{"compound": "NH2/NH-terminated β-Si3N4(0001) with 6.0 NH2 nm⁻² and 6.0 NH nm⁻²", "system": "surface N atom (bonded to 3 H and Si; donating an H bond to Cl, donating an H bond to N; level with the adsorbate-free surface's top heavy atom) beside intact adsorbed TaCl5, coverage 0.67 per nm²", "method": "PBEsol ΔSCF on r2SCAN+rVV10 geometries", "remark": "its lab check passed, but had no case like this; a bond of the surface opens", "nitrogen 1s ionisation energy referred to the adsorbate-free surface's vacuum level after calibration against a single measured line [eV]": 404.27, "N 1s binding energy shift relative to the substrate peak [eV]": 3.72}